Q: What does transition-state theory on optB88-vdW//r2SCAN+rVV10 (no better than guessing on published processes) give for the initial uptake of MoCl5 after the inhibitor 3-hexyne (100 Pa; a layer with a one-molecule gap in each cell wherever it stays) on uncovered W(110) vs. NH2/NH-terminated amorphous Si3N4 (4.3 and 4.3 per nm² respectively) (10 Pa precursor partial pressure) (remark: r2SCAN+rVV10 missed its lab check on sticking probabilities; first steps on ideal surfaces, not a film's selectivity; one patch of a glass that a learned potential made; the slab has a lower form; this approach missed its lab check on selectivity; uptake on Si3N4 may be too high; uptake on W(110) may be too high)?
A: The decadic logarithm of the uptake rate ratio r(W(110))/r(Si3N4) at 250 °C is 0.0, the decadic logarithm of the uptake rate ratio r(W(110))/r(Si3N4) at 400 °C is 0.0 and the decadic logarithm of the uptake rate ratio r(W(110))/r(Si3N4) at 550 °C is 0.4.